Computed values

We ran r²SCAN on PtPd<sub>3</sub>As [C2/m] and found that its mean distance from As to its 8 nearest neighbours is 2.488 Å.